Simulation summary

Within r2SCAN+rVV10, tetragonal Mo2 Ni1 Si2 (P4/mbm) is found to have a density of electronic states g(E) within roughly 0.2 eV on either side of the Fermi level of 0.526 states/eV per atom.
orthorhombic B3 N1 P2 (Imm2) (+1.2% uniaxial strain parallel to [001]) was studied in r2SCAN, where its cell parameter a equals 3.003 angstrom, its b equals 9.014 angstrom, its lattice constant c equals 4.295 angstrom, its mass density equals 3.096 g/cm3, its average nearest-neighbour interatomic distance equals 1.728 angstrom and its shortest P–neighbor distance in the first coordination shell equals 1.929 angstrom.
zinc-blende gallium(III) nitride (F4̄3m) (+2.25% [111] uniaxial strain, lateral dimensions fixed) was studied in HSE06, where its calculated lowest direct bandgap equals 2.776 eV. As measured, unstrained GaN (zinc blende, F-43m) has a band gap of 3.28 eV (direct).
Within PBEsol, orthorhombic ordered Cs₀.₇₅Rb₀.₂₅I (Cmmm) is found to have a calculated lowest direct bandgap of 3.857 eV.
cubic N1 Se2 (Im3̄) was studied in mBEEF, where its calculated lowest direct bandgap equals 0.462 eV.
Within PET-OMat-S (machine-learned potential), rhombohedral Mg2 Mn2 S3 Se1 (R3m) (remark: not the ground state) is found to have an arithmetic mean of the Voigt and Reuss shear moduli of 17.85 GPa, a Hill Young's modulus E_H of 48.30 GPa, a c11 of 85.17 GPa, a c12 of 44.43 GPa, a c13 of 36.64 GPa and a c33 of 87.09 GPa.
Within SG4, monoclinic ordered Mg₀.₈Cd₀.₂O (C2/m) (same cell size and shape as Mg₄ZnO₅) is found to have a calculated lowest direct bandgap of 3.603 eV.
cubic zinc(II) selenide (Fm3̄m) was studied in PET-OMAD-S (machine-learned potential), where its energy relative to zinc blende equals 257.6 meV atom⁻¹.
orthorhombic Ca3 F8 Mg1 (Immm) was studied in PBEsol, where its calculated lowest direct bandgap equals 6.711 eV.
Within CHGNet 0.3.0 (machine-learned potential), BaOsO3 (Pm-3m) (remark: without LO-TO splitting) is found to have a maximum zone-center phonon frequency (no LO-TO splitting) of 436 cm⁻¹.
monoclinic Ba2 C1 I2 N2 (C2/m) was studied in vdW-DF-C09, where its calculated energy gap equals 3.63 eV.
Within PBEsol+DMFT, Ti4NbCo5 (P4/mmm) (at 1.5 GPa) is found to have a maximum long-time d-shell magnetic moment in the paramagnetic phase of 0.613 Bohr magnetons, a largest unscreened (instantaneous) d-shell local moment of 1.764 Bohr magnetons and a m*/m_band of 1.744.
tetragonal F4 Rb2 V1 (I4/mmm) (-0.5% (001) biaxial strain) was studied in r2SCAN+D3(BJ), where its maximum site-projected spin moment equals 2.394 Bohr magnetons, its E(ε) − E(0) equals 0.349 meV atom⁻¹ and its avg. in-plane stress (+ = tension) equals -0.671 GPa.
Within PBEsol, tetragonal ordered Ge₀.₇₅Si₀.₂₅ (P4̄m2) (under 6 GPa pressure) is found to have a cell parameter a of 3.889 angstrom, a lattice constant c of 5.482 angstrom, a mass density of 4.927 g/cm3, an average nearest-neighbour interatomic distance of 2.370 angstrom, a shortest Ge–neighbor distance in the first coordination shell of 2.361 angstrom and a longest Ge bond length in the first coordination shell of 2.397 angstrom.
rhombohedral ordered HgSe₀.₄Te₀.₆ (R3m) (+1.5% [11̄00] uniaxial strain, lateral dimensions fixed) was studied in PBEsol (remark: without LO-TO splitting), where its maximum zone-center phonon frequency (no LO-TO splitting) equals 161 cm⁻¹.
trigonal Cs2 F6 Li1 Rh1 (P3̄m1) was studied in r2SCAN (remark: doubtful), where its average electron effective mass equals 7.40 mₑ.